formula; space group; theory; remark; formation energy [eV per atom]
Rh6VW; P4/mmm; LDA; -; -0.34
Ba2CoSn; R3m; LDA; doubtful; -0.18